First-principles data

r2SCAN+rVV10 run on MgAlO4H3 (Pm, monoclinic) finished: density = 3.04 g/cm³, energy above competing phases = 83 meV/atom, cohesive energy = 4.77 eV/atom